DFT results

At the rev-vdW-DF2 level, the band of the antisymmetric N-H stretch of hydrogen-bonded NH2 bonded to Si (one mode per cell) at the reacting site after the step Ru(chd)(CO)3 → Ru(chd)(CO)2* + CO (chd = 1,3-cyclohexadiene) on β-Si3N4(0001) (NH2: 6.0 nm⁻², NH: 6.0 nm⁻²) (1.5 nm² per periodic cell) (remark: the product may have lower forms) shows an average bond length for the stretching mode of 1.017 angstrom.

According to rev-vdW-DF2, HI/Ir(111) precovered with hfac at a density of 1.9 nm⁻² (1.61 nm² cell, hfac: hexafluoroacetylacetonate) has a closest I(ads)–Ir(surf) contact of 2.69 angstrom and an intra-adsorbate I–H bond length of 1.65 angstrom.

At the ωB97X-D3(BJ) level, the protolysis SiCl2(CH3)(N(CH3)2) + HCl → SiCl3N(CH3)2 + CH4 (gas phase) shows a d(Si-C) for the reacting bond of reactant 1 of 1.85 angstrom, a Mayer bond order of the reacting Si-C bond in the first reactant of 1.17, a q(Si) (Hirshfeld, reactant 1) of 0.39 e, a length of the reacting H–Cl bond in the second reactant of 1.28 angstrom and a Mayer bond order of the reacting H-Cl bond in the second reactant of 0.99.

At the HSE06 on r²SCAN+rVV10 geometries level, monoclinic (P21/c) ZrO2 with La on 6.25% of the cation sites and Ta on 6.25% of the cation sites (clamped to the polar phase's (001) plane at +2% biaxial strain, in its own lowest orientation, one quasi-random Zr28La2Ta2O64 cell) (remark: not checked against measurements) shows a shift of the highest occupied level from its position in the polar Pca2_1 film, using anion alignment of 0.02 eV and a conduction band minimum relative to that of the polar Pca21 film (aligned at the anions) of -0.08 eV.